At the r2SCAN level, an O atom (bonded to 2 In and 2 Zn; 2.92 Å from the defect) at an O vacancy (charge +2; the missing O was bonded to 2 In, 1 Ga and 1 Zn; nearest metals Zn at 2.0 Å, Ga at 2.5 Å, In at 2.6 Å, In at 2.7 Å and Ga at 2.8 Å) in amorphous oxide with a metal composition of In:Ga:Zn = 2:1:2 (remark: such values missed their lab check; a learned potential made the glass) shows a ¹⁷O C_Q of -2.23 MHz and an electric field gradient asymmetry parameter of 0.69.
According to r2SCAN, the platinum silicide PtSi [No. 62] (structure type MnP, lattice parameters b < a < c, [001] tensile test under uniaxial stress conditions) (remark: in r2SCAN the structure is unstable, or nearly so, even before it's strained) has an ε_trans along [100] at ε_axial = +12.5% of -3.2 % and an ε_trans along [100] at ε_axial = +13.1% of -3.4 %.
According to r2SCAN on HSE06 geometries, an aluminum–lanthanum defect pair (Al_Hf–La_Hf) in monoclinic HfO₂ [No. 14] (charge -1, spin 1/2, about C1 symmetry, nucleus: Hf with 7 O at 2.02 to 2.30 Å, 3.59 Å from the atom with the most spin) (remark: this charge is never the stable one; the isotropic part lacks core polarization) has an isotropic component of the ¹⁷⁷Hf hyperfine tensor of -9.50 MHz and a dipolar ¹⁷⁷Hf hyperfine coupling constant T (A∥ = a_iso + 2T) of 0.61 MHz.
According to PBEsol + harmonic transition-state theory on rescaled r2SCAN geometries and vibrations, F migration by the interstitial mechanism in CoSi2 [Fm-3m] (remark: not checked against measurements; reaching this path from the most stable site may cost more) has a log₁₀ D (D in m²/s) at 100 °C of -26.8, a log₁₀ D (D in m²/s) at 400 °C of -18.2, a log₁₀ D (D in m²/s) at 800 °C of -14.2, an Arrhenius activation energy Ea of diffusion at 400 °C of 1.43 eV and a log₁₀ of the diffusivity prefactor in m²/s at 400 °C of -7.4.
At the HSE06 level, Tc on Al's site in α-Al2O3 [R-3c] (charge 0, spin 1, about C1 symmetry, nucleus: Al with 6 O at 1.83 to 1.98 Å, 3.27 Å from the atom with the most spin) (remark: the isotropic part lacks core polarization) shows a ²⁷Al Fermi contact coupling A_iso of 7.30 MHz and a ²⁷Al anisotropic hyperfine constant b (A∥ = a + 2b) of 0.85 MHz.
At the PBEsol level, randomly placed Zr atoms on Mo sites in Mo [Im-3m] (3.0 per 100 lattice sites) shows a shortest Zr–Zr distance of 2.80 Å, a closest Zr···Mo contact of 2.72 Å and a shortest Mo–Mo distance of 2.61 Å.
At the TASK level, interstitial H near the interface of Al2O3 on Si(001) (3.7 Å into the Si from interface 1, the upper (001) face of Si against Al2O3, bonded to 2 Si at charge +1, bonded to 1 Si at charge -1) (remark: one site in one model; shallow levels aren't counted; its depth differs with its charge) shows a preferred charge state for a Fermi level at the Si valence-band edge of 1 e and a stable charge q with the Fermi energy at the bottom of the Si conduction band of -1 e.
At the harmonic transition-state theory on RPBE//rev-vdW-DF2 level, the elementary step HCHO* → CH₂* + O* on EtCp-covered Ir(111) (1.9 EtCp nm⁻²) (lateral cell area: 1.61 nm²) (remark: an adsorbed state may be short-lived) shows a 300 °C reverse rate constant per site at unit coverages, log10(k/s⁻¹) of 0.5.
At the rev-vdW-DF2 with HSE06 band edges level, a silver interstitial in BiSbTe₃ [No. 10] (ordered alloy, elemental reference states for all atomic chemical potentials) (remark: an unsure finite-size correction; a lower state may be missing; not checked against measurements) shows a formation energy with the Fermi level at midgap of 0.47 eV and a q minimizing the formation energy E_f(q) at EF = Eg/2 above the VBM of 1 e.
According to r2SCAN, a Zn atom (neighbours O at 2.00, 2.03, 2.07 and 2.19 Å; H at 1.78 Å; nearest metal Ga at 2.87 Å; 1.78 Å from the defect) at an O vacancy holding one H (charge 0; as H on metal; the missing O was bonded to 1 Ga and 2 Zn; nearest metals Zn at 1.6 Å, Zn at 1.8 Å, Ga at 2.2 Å, Zn at 3.3 Å and Ga at 3.3 Å) in low-density a-InGaZnO₄ (ρ = 5.53 g/cm³) (remark: not checked against measurements; a learned potential made the glass; the isotropic part lacks core polarization; this form is never the stable one in HSE06) has an A_iso(⁶⁷Zn) of 43.8 MHz, a ⁶⁷Zn hyperfine principal value (smallest in magnitude) of 41.3 MHz, a principal ⁶⁷Zn hyperfine coupling constant of intermediate magnitude of 42.0 MHz and a principal value of A(⁶⁷Zn) with the largest magnitude of 48.1 MHz.
At the PBE0-D3(BJ) on r2SCAN+rVV10 geometries level, the reaction La-O + HCl → La-Cl + H-O of one molecule with one La-O bond in La₂Hf₂O₇ in non-crystalline form (avg. over 2 typical bond sites) (remark: the same calculation in r2SCAN+rVV10 missed its lab check on reaction energies; a learned potential made the glass; the search is unsure in glasses with a metal; at some sites the attacked bond doesn't fully break; at some sites it includes a lasting rearrangement of the glass) shows an overall reaction energy from the free gas molecule and guest-free glass to the product (negative if downhill) of -0.74 eV.
At the HSE06 level, nitrogen vacancy near the Si₃N₄/Si(111) interface (at a depth of 2.4 Å in amorphous Si₃N₄ from interface 1, 3-fold coordinated by Si) (remark: one site in one model) shows a M_tot (spin) for charge state +1 of 0.00 μ_B and a shortest distance between Si atoms on opposite sides of the vacancy, charge state +1 of 2.59 Å.
At the optB88-vdW on rev-vdW-DF2 geometries level, an ordered monolayer of the alcohol C4H10O (R-OH → RO* + ½ H2, R = butyl) on bare Rh(111) (4.02 molecules per nm², 1 per cell) (remark: this kind of calculation missed its lab check; such changes were mostly too negative; noisy by about 0.05 eV) shows a work function shift ΔΦ on coating of -2.01 eV.
At the optB88-vdW//rev-vdW-DF2 level, SiH₂I₂* dissociating to SiHI₂* + H* on Co/Si-terminated CoSi(100) at 2.6 acac/nm² (1.56 nm² cell, acac: acetylacetonate) (remark: the same calculation in rev-vdW-DF2 missed its lab check on clean surfaces' barriers; the clean surface's cell may differ in width; the clean surface's value is doubtful) shows a coverage-induced shift of the transition-state energy from its clean-surface value, both relative to the gas phase of 0.77 eV.
According to r2SCAN-D4//ωB97X-D3(BJ), the vapor-phase ligand metathesis of Si(CH₃)₂(OCH₃)₂ with Al(CH₃)₃ giving Si(CH₃)₃(OCH₃) and Al(CH₃O)(CH₃)₂ (remark: not checked against measurements) has an enthalpy barrier at 298 K with respect to the free reactants on the singlet potential energy surface of 30.8 kJ/mol.
According to r2SCAN+rVV10//rev-vdW-DF2, NH₂* + O* → NH* + OH* on Al/Cu-terminated θ-CuAl₂(101) (remark: the same calculation in rev-vdW-DF2 missed its lab check) has a reaction barrier referenced to the separately adsorbed reactants of 1.56 eV.
At the r2SCAN on HSE06 geometries level, strontium on the zirconium site in monoclinic ZrO₂ (charge -1, spin 1/2, about C1 symmetry, nucleus: Sr with 7 O at 2.29 to 2.49 Å, part of the defect, 2.38 Å from the atom with the most spin) (remark: this charge is never the stable one; the sign means little, as η is near 1) shows a CQ(⁸⁷Sr) of 71.7 MHz.
According to rev-vdW-DF2, adsorbed TiBr₄ on the silicon-terminated (111) surface of C54-phase TiSi₂ already bearing 17.6 hydrogen adatoms per square nanometer (lateral cell area: 1.36 nm²) (remark: the surface itself rearranges; an adsorbed state may be short-lived; the layer has a lower arrangement that the search missed; the search may have missed a lower arrangement of the layer; may include a further rebuilding of the surface) has a net adsorbate charge (Bader partitioning of the electron density) of -0.07 e, a change in surface work function after adsorption of 0.36 eV and a top harmonic vibrational frequency of the adsorbed species of 362 cm^-1.
According to PBE0-D3(BJ)/SMD//B3LYP-D4, the aqueous cleavage of the Ge-O bond of GeH(GeH3)2-OH (a cluster model of germanium) by water (pure water, 3 explicit water molecules added, via the associative pathway) (remark: this method missed its lab check; in ωB97M-V/SMD it lies below a neighboring minimum, so is no barrier from that side) has a free energy of TS1 with respect to the isolated reactants at 25 °C (Ge–O formation with 2 H transfers) of 94.4 kJ/mol and a ΔG(separated reactants → TS2) for Ge–O bond cleavage with 2 transfers of H at 25 °C of 93.6 kJ/mol.
According to transition-state theory on HSE06-D3(BJ)//r2SCAN+rVV10, the reaction O-H* + ZnMe2 → O-ZnMe* + CH4 (first ligand exchange) on hydroxylated rutile SnO₂(110) with 4.7 terminal OH and 4.7 μ-OH per nm² (lateral cell area of 1.29 nm²) (remark: r2SCAN+rVV10 missed its lab check on barriers; sensitive to the slab's thickness) has a log10 of the rate in s⁻¹ per unoccupied site for gas-phase reactant at 1 Torr crossing the barrier at 100 °C of 3.5, a log10 of the rate in s⁻¹ per unoccupied site for gas-phase reactant at 1 Torr crossing the barrier at 200 °C of 3.0, a log10 of the rate in s⁻¹ per unoccupied site for gas-phase reactant at 1 Torr crossing the barrier at 300 °C of 2.8, a log10 of the rate in s⁻¹ per unoccupied site for gas-phase reactant at 1 Torr crossing the barrier at 400 °C of 2.6, a log10 of the surface reaction rate constant in s⁻¹, starting from the adsorbed state, at 100 °C of 8.5 and a log10 of the surface reaction rate constant in s⁻¹, starting from the adsorbed state, at 200 °C of 9.3.
At the PBEsol ΔSCF on r2SCAN geometries level, a nitrogen–vacancy defect pair (N_P–V_P) in zinc-blende GaP [No. 216] (charge +3, atom: Ga with 1 N at 1.95 Å and 2 P at 2.34 Å, 2.0 Å from the defect) (remark: such values missed their lab check, which had only other elements; one k-point can split like atoms by about 0.3 eV; less sure, as charge may have moved towards the hole) shows a Ga 2p XPS chemical shift relative to the defect-free host of 1.56 eV.
At the r2SCAN+rVV10 level, the band of the Si-N stretch of NH2 bonded to Si (mixed with the motion of the slab's own bonds; rock of NH2 bonded to Si; 8 modes per cell) at the reacting site after the step N-H* + MoCl5 → N-MoCl4* + HCl on β-Si₃N₄(0001) (NH₂: 6.0 nm⁻², NH: 6.0 nm⁻²) (A_cell = 1.5 nm²) (remark: other bonds also changed, which the equation doesn't show; the product may have lower forms) shows an average bond length for the stretching mode of 1.709 Å, a bond-projected interatomic force constant in Cartesian coordinates of 22.3 eV/Å² and a portion of the band attributable to the stated motion of 63 %.
At the r2SCAN level, an O atom (bonded to 3 In and 1 Zn; 2.87 Å from the defect) (the lower in coupling of 2 such) at interstitial H (charge -1; as H on metal; nearest metals In at 1.8 Å, In at 2.0 Å, Zn at 2.9 Å, Zn at 3.1 Å and In at 3.4 Å) in a-In-Zn-O (cation ratio In:Zn = 2:1) (remark: such values missed their lab check; a learned potential made the glass; usually not the lowest form at this charge) shows a ¹⁷O C_Q of -0.32 MHz and an electric field gradient asymmetry parameter of 0.28.
At the r2SCAN+rVV10 level, Ag_Mo point defect in suspended monolayer 2H-MoSe₂ shows a stable defect charge q (EF = midgap) of 0.00 e.